Calculations on the (110) surface of iridium germanide (IrGe2) [Fm-3m, No. 225] (t_film = 8.4 Å) with DFT-r2SCAN yield an average nearest-neighbour interatomic distance of 2.511 Å, a height difference between the highest and lowest nuclei in the film of 6.188 Å and a shortest interatomic distance d_min of 2.492 Å.

Calculations on the La-Ag-Al compound LaAg2Al2 [I4/mmm, No. 139] with MACE-MPA-0 (machine-learned potential) (remark: without LO-TO splitting) yield a highest optical phonon frequency at Γ of 296 cm-1.

With DFT-PBEsol, we obtain for the (010) surface of sodium mercury selenide (NaHgSe) [C2/m, No. 12] (t_film = 5.4 Å) a computed minimum direct band gap of 1.774 eV.

With PET-OMat-S (machine-learned potential), we obtain for CdZn2STeSe [I212121] a volume of 23.5 Å³ per atom.